Relaxed structures from a DFT study of these cases:
- a Ga vacancy with added 2 H near the interface of SiO2 on the polar faces of GaN
- a Ga vacancy near the interface of SiO2 on the polar faces of GaN

They can include metastable forms and reference structures, such as a clean host or a free molecule. Learned potentials proposed many of the starting structures, and made any amorphous part.

A periodic cell (Ga78H8N75O73Si33, charge +1, net moment 2 μB), relaxed in r2SCAN:
267
Lattice="11.4786 0 0 -0.4415 11.4701 0 0.483 -0.349 25.1699" pbc="T T T"
N 2.293 8.858 0.427
N 8.451 7.21 0.504
N 4.586 11.123 0.592
N 9.374 4.191 0.693
N 6.241 4.891 0.738
N 3.213 5.743 0.707
N 0.107 6.489 0.704
N 5.403 8.021 0.676
N 1.877 0.471 0.839
N 1 3.478 0.84
N 10.7 9.571 0.816
N 7.715 10.363 0.838
N 10.306 1.198 0.898
N 7.19 1.937 0.888
N 4.101 2.735 0.956
Ga 1.868 7.072 1.243
Ga 10.245 7.743 1.238
Ga 4.063 9.358 1.196
Ga 3.708 0.895 1.326
Ga 11.113 4.749 1.349
Ga 8.007 5.44 1.25
Ga 7.191 8.557 1.307
Ga 1.018 10.1 1.3
Ga 6.751 0.125 1.362
Ga 8.97 2.44 1.425
Ga 2.752 4.006 1.42
Ga 4.989 6.212 1.354
Ga 0.555 1.714 1.489
Ga 5.871 3.195 1.511
Ga 9.449 10.899 1.48
N 8.052 5.501 3.246
N 1.883 7.054 3.233
N 10.242 7.784 3.236
N 4.079 9.329 3.21
N 6.743 0.134 3.329
N 3.665 0.904 3.317
N 11.136 4.731 3.314
N 4.975 6.263 3.304
N 7.181 8.545 3.27
N 1.007 10.081 3.269
N 0.573 1.687 3.415
N 8.943 2.446 3.385
N 5.858 3.197 3.43
N 2.754 3.984 3.358
N 9.41 10.855 3.409
Ga 1.902 0.386 3.949
Ga 3.198 5.778 3.92
Ga 0.108 6.53 3.889
Ga 8.5 7.265 3.913
Ga 5.403 8.059 3.885
Ga 2.329 8.823 3.901
Ga 10.731 9.548 3.933
Ga 7.627 10.33 3.943
Ga 4.535 11.098 3.928
Ga 10.279 1.179 4.013
Ga 7.182 1.909 3.997
Ga 4.072 2.689 3.987
Ga 0.989 3.482 3.985
Ga 9.366 4.247 3.953
Ga 6.31 5.002 3.956
N 1.887 0.384 5.913
N 7.166 1.922 5.943
N 4.069 2.704 5.949
N 0.989 3.466 5.924
N 9.361 4.25 5.914
N 6.301 5.005 5.911
N 3.209 5.768 5.873
N 0.115 6.526 5.874
N 8.497 7.275 5.886
N 5.409 8.061 5.887
N 2.326 8.83 5.87
N 10.733 9.56 5.897
N 7.625 10.335 5.907
N 4.539 11.11 5.9
N 10.278 1.167 5.968
Ga 3.642 0.903 6.542
Ga 8.932 2.456 6.531
Ga 5.851 3.223 6.545
Ga 2.74 4.001 6.545
Ga 11.139 4.734 6.522
Ga 4.971 6.275 6.506
Ga 1.894 7.041 6.488
Ga 10.259 7.793 6.526
Ga 7.178 8.553 6.509
Ga 4.083 9.336 6.49
Ga 9.403 10.824 6.534
Ga 6.748 0.134 6.552
Ga 0.587 1.676 6.555
Ga 8.045 5.512 6.584
Ga 1 10.086 6.561
N 4.928 6.059 8.446
N 1.923 7.041 8.428
N 6.763 0.138 8.524
N 3.64 0.899 8.504
N 0.606 1.663 8.52
N 8.918 2.451 8.466
N 5.84 3.226 8.505
N 2.706 4.002 8.498
N 11.136 4.71 8.474
N 10.255 7.795 8.493
N 7.387 8.615 8.454
N 4.059 9.378 8.47
N 9.435 10.811 8.496
N 8.029 5.503 8.564
N 1.012 10.088 8.551
H 4.777 8.694 8.717
Ga 10.27 1.177 9.018
Ga 0.152 6.509 9.001
Ga 7.169 1.948 9.137
Ga 4.044 2.726 9.066
Ga 9.375 4.212 9.133
Ga 2.306 8.781 9.145
Ga 4.551 11.161 9.133
Ga 1.904 0.394 9.228
Ga 0.964 3.451 9.191
Ga 3.173 5.762 9.204
Ga 8.52 7.25 9.232
Ga 10.742 9.54 9.211
Ga 7.677 10.379 9.2
Ga 6.292 4.967 9.275
H 5.612 7.883 10.458
N 10.237 1.178 10.896
N 0.235 6.514 10.867
N 3.99 2.752 10.953
N 7.129 1.944 11.087
N 9.359 4.202 11.073
N 3.237 5.763 11.123
N 2.389 8.788 11.086
N 7.748 10.356 11.142
N 4.545 11.142 11.11
N 0.901 3.424 11.217
N 8.514 7.262 11.198
N 1.933 0.401 11.289
N 6.22 4.946 11.278
N 10.797 9.478 11.256
N 5.508 8.031 11.468
Ga 4.12 9.352 11.512
Ga 11.108 4.838 11.616
Ga 6.809 0.154 11.731
Ga 0.435 1.567 11.72
Ga 8.928 2.411 11.673
Ga 5.723 3.1 11.743
Ga 10.366 7.585 11.691
Ga 9.552 10.908 11.698
Ga 3.749 1.044 11.756
Ga 2.716 3.983 11.804
Ga 8.026 5.437 11.796
Ga 1.897 6.993 11.802
Ga 1.101 10.031 11.922
Ga 7.343 8.623 11.98
Ga 4.904 6.195 12.061
O 10.631 6.051 13.058
O 10.961 0.33 13.196
O 4.894 2.03 13.212
H 2.746 3.947 13.329
H 1.68 6.941 13.308
O 8.931 1.986 13.433
O 6.19 11.237 13.452
O 8.191 5.304 13.579
O 1.502 9.762 13.655
O 7.476 8.928 13.758
O 4.811 6.309 13.864
Si 9.825 0.939 14.27
Si 9.616 5.582 14.263
Si 7.089 10.35 14.453
Si 4.972 2.427 14.822
O 8.496 11.143 14.773
O 6.076 3.634 14.869
O 3.187 8.075 14.899
O 10.166 4.248 14.958
Si 2.404 9.493 14.953
O 3.562 10.642 14.963
Si 3.925 6.661 15.175
O 3.521 2.924 15.326
O 9.636 6.83 15.288
O 2.793 5.493 15.364
O 10.59 1.687 15.474
O 5.446 1.199 15.745
O 0.994 3.49 15.704
O 6.108 10.239 15.748
Si 10.904 3.209 15.952
Si 2.5 4.015 15.96
O 7.372 5.852 16.031
Si 4.74 11.083 15.998
Si 6.785 4.322 16.166
O 1.539 9.562 16.3
Si 8.524 6.949 16.449
O 4.774 6.794 16.581
O 7.915 3.306 16.705
O 8.193 8.527 16.661
O 10.505 9.874 16.856
O 5.624 4.444 17.295
O 10.355 3.358 17.482
O 2.653 4.08 17.542
Si 0.498 9.593 17.512
Si 9.029 9.652 17.497
O 4.214 10.816 17.498
O 8.116 10.976 17.684
Si 5.274 5.925 17.884
O 9.121 6.468 17.873
Si 8.823 3.205 18.057
O 0.527 8.167 18.3
O 0.916 10.796 18.532
O 6.609 6.423 18.7
O 8.576 1.818 18.828
Si 2.748 4.856 18.941
O 4.073 5.797 18.949
Si 4.873 -0.169 19.031
Si 8.01 0.316 18.995
O 9.38 9.191 19.016
O 6.419 0.278 19.138
O 8.361 4.361 19.102
Si 8.145 5.97 19.073
O 1.459 5.801 19.186
O 3.989 1.169 19.291
Si 0.998 7.298 19.589
O 2.88 3.659 19.994
O 4.027 10.052 20.008
Si 1.192 -0.142 20.064
O 2.28 8.039 20.236
O 1.64 1.395 20.295
Si 3.116 2.099 20.304
O 8.143 11.073 20.341
Si 9.43 10.103 20.365
O 8.609 6.624 20.465
O 10.69 11.104 20.482
O 11.243 7.136 20.651
Si 2.871 9.373 20.936
O 1.674 10.453 21.056
Si 9.783 7.367 21.299
O 9.486 8.952 21.484
O 3.952 2.195 21.681
O 5.355 0.041 22.316
O 3.247 8.936 22.465
Si 4.835 1.473 22.802
O 9.676 6.754 22.825
O 5.734 8.957 23.392
O 4.917 4.466 23.498
O 11.065 4.577 23.532
O 1.118 7.646 23.497
O 6.048 2.233 23.578
O 9.764 2.222 23.615
O 8.363 4.42 23.628
O 2.322 5.04 23.551
O 6.974 6.558 23.644
O 1.119 1.195 23.721
O 7.787 -0.247 23.8
O 4.275 6.908 23.789
O 8.317 8.632 23.828
Si 2.282 8.703 23.764
O 9.914 10.649 23.82
Ga 5.602 10.696 23.757
O 3.704 1.016 23.949
Ga 0.754 5.897 23.905
Si 8.53 7.046 23.929
O 1.626 10.198 23.869
Si 9.789 3.764 24.035
Ga 6.603 4.004 23.951
Ga 10.853 0.893 24.087
Si 3.773 5.381 24.074
Si 5.735 7.556 24.07
Si 2.306 0.278 24.245
Si 8.445 10.168 24.232
H 7.645 1.561 25.03
H 1.49 3.075 24.986
H 11.127 9.344 24.969
H 4.67 2.415 25.11

A periodic cell (Ga78H8N75O73Si33, net moment 1 μB), relaxed in r2SCAN:
267
Lattice="11.4786 0 0 -0.4415 11.4701 0 0.483 -0.349 25.1699" pbc="T T T"
N 2.289 8.857 0.426
N 8.448 7.21 0.503
N 4.582 11.121 0.593
N 9.369 4.19 0.691
N 6.237 4.889 0.736
N 3.21 5.742 0.707
N 0.104 6.488 0.704
N 5.399 8.018 0.678
N 1.872 0.47 0.837
N 0.996 3.477 0.84
N 10.696 9.57 0.814
N 7.711 10.361 0.834
N 10.302 1.198 0.896
N 7.185 1.936 0.885
N 4.096 2.734 0.955
Ga 10.242 7.743 1.244
Ga 4.059 9.355 1.204
Ga 3.703 0.893 1.333
Ga 8.002 5.439 1.257
Ga 1.865 7.069 1.252
Ga 7.187 8.556 1.314
Ga 1.014 10.099 1.306
Ga 6.747 0.123 1.368
Ga 8.965 2.44 1.429
Ga 2.748 4.005 1.427
Ga 11.109 4.748 1.354
Ga 4.985 6.209 1.361
Ga 0.55 1.713 1.493
Ga 5.866 3.193 1.515
Ga 9.444 10.898 1.483
N 8.045 5.499 3.246
N 1.88 7.052 3.236
N 10.237 7.783 3.234
N 4.074 9.327 3.209
N 6.738 0.132 3.327
N 3.659 0.903 3.315
N 11.131 4.731 3.313
N 4.971 6.261 3.305
N 7.176 8.543 3.269
N 1.002 10.08 3.268
N 0.567 1.686 3.413
N 8.937 2.445 3.382
N 5.852 3.197 3.428
N 2.749 3.985 3.36
N 9.404 10.854 3.406
Ga 3.197 5.777 3.936
Ga 0.103 6.529 3.898
Ga 8.495 7.263 3.92
Ga 5.397 8.057 3.899
Ga 2.325 8.822 3.91
Ga 10.725 9.547 3.94
Ga 4.529 11.097 3.935
Ga 1.896 0.385 3.956
Ga 10.273 1.177 4.019
Ga 7.176 1.908 4.003
Ga 4.067 2.688 3.994
Ga 0.984 3.482 3.992
Ga 9.36 4.246 3.959
Ga 6.303 5 3.97
Ga 7.621 10.328 3.951
N 1.879 0.384 5.911
N 7.16 1.919 5.94
N 4.062 2.702 5.945
N 0.982 3.466 5.924
N 9.355 4.248 5.912
N 6.291 5.003 5.918
N 3.212 5.767 5.883
N 0.111 6.525 5.873
N 8.491 7.272 5.883
N 5.404 8.056 5.887
N 2.323 8.831 5.87
N 10.726 9.558 5.895
N 7.618 10.334 5.905
N 4.53 11.11 5.896
N 10.27 1.165 5.966
Ga 3.634 0.903 6.549
Ga 8.925 2.454 6.538
Ga 11.133 4.734 6.53
Ga 4.969 6.271 6.54
Ga 1.891 7.042 6.499
Ga 10.251 7.791 6.537
Ga 7.17 8.55 6.518
Ga 4.082 9.334 6.504
Ga 9.395 10.822 6.544
Ga 6.739 0.133 6.562
Ga 0.579 1.675 6.564
Ga 5.844 3.217 6.556
Ga 2.734 3.998 6.556
Ga 8.038 5.51 6.594
Ga 0.993 10.085 6.569
N 1.921 7.044 8.428
N 6.749 0.136 8.52
N 3.621 0.914 8.501
N 0.592 1.666 8.52
N 8.91 2.45 8.466
N 5.833 3.215 8.504
N 2.703 4.011 8.498
N 11.13 4.712 8.473
N 4.963 6.172 8.5
N 10.245 7.792 8.493
N 7.381 8.611 8.451
N 4.035 9.414 8.463
N 0.997 10.091 8.546
N 9.422 10.811 8.495
N 8.017 5.5 8.56
H 4.768 8.795 8.809
H 5.236 7.061 8.917
Ga 10.258 1.174 9.025
Ga 0.149 6.514 9.006
Ga 7.156 1.943 9.142
Ga 4.033 2.732 9.075
Ga 9.366 4.214 9.138
Ga 4.531 11.179 9.147
Ga 1.891 0.395 9.232
Ga 0.963 3.454 9.194
Ga 3.18 5.762 9.207
Ga 8.5 7.251 9.246
Ga 2.299 8.79 9.155
Ga 10.73 9.539 9.217
Ga 7.659 10.37 9.206
Ga 6.273 4.947 9.274
N 10.225 1.172 10.9
N 0.225 6.518 10.868
N 3.981 2.751 10.959
N 7.12 1.943 11.089
N 9.353 4.201 11.072
N 3.23 5.757 11.119
N 2.387 8.795 11.077
N 7.735 10.357 11.133
N 4.53 11.135 11.106
N 0.895 3.422 11.212
N 8.51 7.261 11.2
N 1.923 0.4 11.284
N 6.214 4.941 11.268
N 10.793 9.482 11.254
N 5.494 8.037 11.462
Ga 4.174 9.289 11.496
Ga 11.104 4.838 11.61
Ga 6.79 0.143 11.717
Ga 3.746 1.032 11.744
Ga 0.426 1.564 11.717
Ga 8.917 2.41 11.674
Ga 5.715 3.109 11.744
Ga 10.35 7.59 11.686
Ga 9.531 10.895 11.7
Ga 2.715 3.995 11.811
Ga 8.012 5.442 11.789
Ga 1.902 7.003 11.789
Ga 7.246 8.603 11.942
Ga 1.112 10.021 11.914
Ga 4.925 6.284 12.009
O 10.64 6.036 13.064
O 10.957 0.331 13.198
O 4.887 2.035 13.215
H 2.696 3.925 13.335
H 1.673 6.947 13.296
O 8.96 2.022 13.444
O 6.671 -0.165 13.461
O 8.196 5.29 13.576
O 7.543 8.981 13.716
O 1.49 9.76 13.66
O 4.785 6.227 13.846
Si 9.834 0.953 14.273
Si 9.617 5.578 14.257
Si 7.113 10.371 14.429
Si 4.975 2.421 14.819
O 8.504 11.175 14.808
O 6.092 3.616 14.877
O 3.205 8.066 14.884
Si 2.411 9.476 14.938
O 10.161 4.261 14.994
O 3.559 10.636 14.968
Si 3.931 6.642 15.147
O 3.531 2.933 15.335
O 9.633 6.835 15.278
O 2.777 5.503 15.392
O 10.604 1.692 15.483
O 0.997 3.491 15.717
O 6.12 10.234 15.721
O 5.437 1.193 15.751
Si 10.908 3.212 15.963
Si 2.504 4.016 15.963
O 7.38 5.841 16.036
Si 4.753 11.071 15.982
Si 6.795 4.31 16.166
O 1.551 9.529 16.296
Si 8.529 6.945 16.442
O 4.786 6.783 16.562
O 7.923 3.297 16.718
O 8.194 8.52 16.668
O 10.514 9.865 16.858
O 5.635 4.436 17.299
O 10.365 3.35 17.501
O 2.658 4.061 17.549
Si 0.51 9.577 17.503
Si 9.034 9.647 17.493
O 4.244 10.798 17.494
O 8.125 10.973 17.692
Si 5.281 5.924 17.866
O 9.128 6.462 17.868
Si 8.831 3.201 18.066
O 0.529 8.157 18.306
O 0.934 10.782 18.522
O 6.614 6.423 18.695
O 8.581 1.817 18.844
Si 2.762 4.851 18.936
O 4.08 5.8 18.936
Si 4.886 -0.18 19.023
Si 8.02 0.312 19.003
O 9.384 9.185 19.014
O 8.368 4.361 19.11
Si 8.149 5.969 19.066
O 6.429 0.27 19.153
O 1.471 5.792 19.194
O 4 1.158 19.281
Si 1.004 7.289 19.592
Si 1.205 -0.147 20.048
O 2.903 3.658 19.997
O 4.034 10.045 20.007
O 2.281 8.036 20.242
O 1.65 1.394 20.273
Si 3.129 2.093 20.291
O 8.156 11.068 20.349
Si 9.443 10.098 20.36
O 8.611 6.628 20.459
O 10.703 11.101 20.466
O 11.249 7.119 20.654
Si 2.877 9.372 20.937
O 1.684 10.458 21.052
Si 9.788 7.361 21.298
O 9.509 8.949 21.482
O 3.956 2.18 21.674
O 5.35 0.03 22.323
O 3.247 8.934 22.467
Si 4.833 1.465 22.802
O 9.671 6.75 22.823
O 5.734 8.952 23.394
O 4.912 4.46 23.501
O 11.06 4.579 23.53
O 2.319 5.04 23.55
O 1.117 7.645 23.495
O 6.047 2.229 23.571
O 9.767 2.224 23.608
O 8.358 4.412 23.622
O 6.973 6.558 23.645
O 1.116 1.192 23.716
O 7.783 -0.249 23.795
O 4.275 6.903 23.788
O 8.319 8.633 23.819
Si 2.28 8.702 23.768
Ga 5.597 10.691 23.768
O 9.909 10.651 23.816
O 3.699 1.018 23.947
Ga 0.752 5.896 23.911
Si 8.528 7.048 23.93
O 1.625 10.197 23.864
Si 9.785 3.764 24.035
Ga 6.599 4 23.956
Ga 10.851 0.893 24.09
Si 3.769 5.378 24.078
Si 5.733 7.553 24.075
Si 2.302 0.277 24.245
Si 8.442 10.168 24.231
H 7.64 1.558 25.029
H 1.488 3.075 24.986
H 11.124 9.342 24.967
H 4.659 2.414 25.109

A periodic cell (Ga78H8N75O73Si33, charge -1), relaxed in r2SCAN:
267
Lattice="11.4786 0 0 -0.4415 11.4701 0 0.483 -0.349 25.1699" pbc="T T T"
N 2.29 8.854 0.427
N 8.447 7.21 0.502
N 4.582 11.117 0.597
N 9.368 4.187 0.687
N 6.238 4.886 0.736
N 3.21 5.738 0.708
N 0.104 6.485 0.707
N 5.399 8.016 0.678
N 1.876 0.465 0.841
N 0.995 3.472 0.838
N 10.697 9.569 0.817
N 7.707 10.359 0.832
N 10.301 1.193 0.898
N 7.185 1.927 0.887
N 4.097 2.724 0.957
Ga 4.06 9.351 1.223
Ga 8.004 5.438 1.266
Ga 1.866 7.068 1.264
Ga 10.24 7.741 1.256
Ga 7.184 8.553 1.329
Ga 1.015 10.093 1.323
Ga 6.745 0.116 1.391
Ga 3.706 0.885 1.356
Ga 8.963 2.436 1.436
Ga 2.749 3.998 1.43
Ga 11.109 4.744 1.36
Ga 4.986 6.209 1.371
Ga 0.55 1.707 1.5
Ga 5.868 3.188 1.517
Ga 9.44 10.892 1.493
N 8.048 5.497 3.244
N 1.881 7.052 3.238
N 10.233 7.778 3.235
N 4.076 9.319 3.211
N 6.736 0.12 3.34
N 3.666 0.89 3.328
N 11.132 4.725 3.311
N 4.974 6.259 3.306
N 7.173 8.537 3.27
N 1.007 10.07 3.277
N 0.567 1.679 3.414
N 8.938 2.439 3.381
N 5.855 3.19 3.425
N 2.75 3.976 3.356
N 9.401 10.846 3.408
Ga 3.197 5.771 3.935
Ga 0.102 6.527 3.904
Ga 8.488 7.264 3.945
Ga 5.399 8.058 3.94
Ga 2.339 8.819 3.942
Ga 1.897 0.378 3.966
Ga 10.271 1.168 4.028
Ga 7.176 1.899 4.01
Ga 4.071 2.681 4
Ga 0.985 3.476 3.996
Ga 9.361 4.242 3.965
Ga 6.306 4.995 3.971
Ga 10.723 9.541 3.951
Ga 7.619 10.311 3.982
Ga 4.529 11.074 3.976
N 1.88 0.381 5.911
N 7.163 1.914 5.939
N 4.066 2.695 5.943
N 0.984 3.46 5.923
N 9.359 4.242 5.91
N 6.299 4.992 5.91
N 3.208 5.755 5.871
N 0.109 6.52 5.867
N 8.487 7.272 5.891
N 5.407 8.05 5.896
N 2.341 8.827 5.891
N 10.725 9.553 5.894
N 7.616 10.314 5.917
N 4.532 11.081 5.926
N 10.27 1.158 5.967
Ga 8.927 2.449 6.541
Ga 11.135 4.732 6.531
Ga 4.971 6.267 6.518
Ga 1.891 7.037 6.493
Ga 10.245 7.787 6.546
Ga 6.747 0.119 6.568
Ga 3.641 0.889 6.553
Ga 0.578 1.667 6.566
Ga 5.849 3.213 6.556
Ga 2.738 3.994 6.554
Ga 8.043 5.514 6.594
Ga 7.163 8.539 6.647
Ga 0.997 10.076 6.568
Ga 9.386 10.809 6.559
Ga 4.109 9.299 6.665
N 1.912 7.035 8.415
N 6.762 0.143 8.514
N 3.62 0.941 8.494
N 0.593 1.672 8.518
N 8.915 2.455 8.466
N 5.841 3.231 8.504
N 2.71 4.023 8.495
N 11.135 4.708 8.472
N 4.962 6.193 8.473
N 10.268 7.78 8.495
N 7.224 8.546 8.536
N 0.956 10.104 8.532
N 9.407 10.822 8.501
N 8.033 5.503 8.559
N 4.025 9.378 8.585
H 5.201 7.163 8.707
Ga 10.255 1.165 9.016
Ga 0.153 6.515 8.999
Ga 7.16 1.935 9.129
Ga 4.041 2.74 9.061
Ga 9.369 4.219 9.13
Ga 2.294 8.808 9.092
Ga 4.532 11.137 9.07
Ga 1.897 0.389 9.201
Ga 0.972 3.456 9.178
Ga 6.28 4.982 9.239
Ga 3.193 5.787 9.176
Ga 8.467 7.312 9.191
Ga 10.709 9.543 9.191
Ga 7.628 10.274 9.159
H 5.801 7.889 10.381
N 10.239 1.182 10.897
N 3.991 2.749 10.95
N 0.238 6.503 10.868
N 2.363 8.774 11.048
N 7.134 1.942 11.081
N 9.363 4.199 11.07
N 3.245 5.76 11.101
Ga 4.162 9.293 11.149
N 7.75 10.355 11.131
N 4.555 11.146 11.068
N 0.91 3.421 11.206
N 8.526 7.263 11.2
N 10.801 9.483 11.243
N 1.932 0.391 11.269
N 6.226 4.943 11.259
N 5.554 8.008 11.374
Ga 11.113 4.83 11.607
Ga 10.367 7.595 11.643
Ga 6.798 0.136 11.69
Ga 3.755 1.013 11.695
Ga 0.445 1.563 11.691
Ga 8.925 2.408 11.667
Ga 5.729 3.1 11.72
Ga 9.545 10.902 11.671
Ga 2.724 3.99 11.789
Ga 8.031 5.445 11.772
Ga 1.91 7.001 11.777
Ga 1.123 10.014 11.897
Ga 4.92 6.222 12.002
Ga 7.345 8.63 11.96
O 10.665 6.003 13.075
O 10.961 0.321 13.194
O 4.901 2.052 13.209
H 2.73 3.962 13.317
H 1.71 6.934 13.288
O 6.68 -0.133 13.45
O 8.971 2.025 13.443
O 8.195 5.3 13.568
O 7.459 8.966 13.747
O 1.469 9.759 13.657
O 4.803 6.332 13.825
Si 9.619 5.574 14.248
Si 9.841 0.945 14.259
Si 7.092 10.395 14.426
Si 4.97 2.434 14.804
O 8.505 11.166 14.799
O 6.076 3.641 14.883
O 3.187 8.088 14.926
Si 2.394 9.499 14.931
O 10.127 4.262 15.023
O 3.541 10.661 14.969
Si 3.934 6.674 15.141
O 3.521 2.933 15.326
O 9.628 6.84 15.267
O 2.804 5.506 15.363
O 10.61 1.687 15.477
O 0.987 3.517 15.709
O 6.106 10.265 15.725
O 5.426 1.215 15.756
Si 2.502 4.028 15.942
Si 10.901 3.208 15.959
O 7.379 5.843 16.041
Si 4.735 11.094 15.979
Si 6.791 4.313 16.172
O 1.535 9.564 16.294
Si 8.531 6.948 16.433
O 4.793 6.787 16.557
O 7.915 3.293 16.722
O 8.188 8.523 16.667
O 10.5 9.879 16.862
O 5.639 4.44 17.313
O 10.364 3.332 17.504
O 2.655 4.087 17.531
Si 0.499 9.595 17.501
Si 9.021 9.654 17.492
O 4.232 10.81 17.492
O 8.11 10.977 17.695
Si 5.283 5.932 17.865
O 9.131 6.469 17.862
Si 8.828 3.199 18.065
O 0.524 8.172 18.302
O 0.921 10.797 18.526
O 6.614 6.432 18.695
O 8.569 1.82 18.852
Si 2.759 4.862 18.925
O 4.078 5.811 18.933
Si 4.873 -0.174 19.021
Si 8.007 0.315 19.006
O 9.373 9.192 19.014
O 8.37 4.367 19.104
Si 8.151 5.976 19.06
O 6.417 0.275 19.158
O 1.467 5.803 19.185
O 3.988 1.165 19.274
Si 0.998 7.299 19.587
O 2.896 3.662 19.98
O 4.021 10.053 20.006
Si 1.195 -0.139 20.055
O 2.276 8.043 20.236
O 1.645 1.4 20.282
Si 3.124 2.1 20.29
Si 9.435 10.103 20.361
O 8.145 11.07 20.35
O 8.612 6.633 20.454
O 10.691 11.111 20.467
O 11.244 7.125 20.647
Si 2.869 9.375 20.942
O 1.672 10.458 21.053
Si 9.785 7.364 21.3
O 9.508 8.953 21.479
O 3.963 2.185 21.664
O 5.343 0.025 22.331
O 3.243 8.93 22.465
Si 4.831 1.465 22.803
O 9.664 6.752 22.82
O 5.729 8.953 23.393
O 4.913 4.462 23.497
O 11.056 4.587 23.526
O 2.321 5.04 23.548
O 1.12 7.643 23.492
O 6.047 2.23 23.563
O 9.779 2.226 23.598
O 8.356 4.404 23.613
O 6.972 6.561 23.644
O 1.114 1.184 23.717
O 7.78 -0.251 23.786
O 4.274 6.903 23.787
O 8.319 8.637 23.811
Si 2.284 8.699 23.777
Ga 5.593 10.69 23.784
O 9.904 10.653 23.81
O 3.69 1.03 23.94
Ga 0.755 5.895 23.923
Si 8.526 7.052 23.936
O 1.633 10.198 23.861
Si 9.785 3.764 24.035
Ga 6.598 3.999 23.964
Ga 10.849 0.891 24.1
Si 3.771 5.377 24.084
Si 5.731 7.554 24.081
Si 8.438 10.169 24.235
Si 2.303 0.275 24.253
H 7.64 1.541 25.032
H 1.486 3.067 24.985
H 11.127 9.341 24.971
H 4.656 2.395 25.112
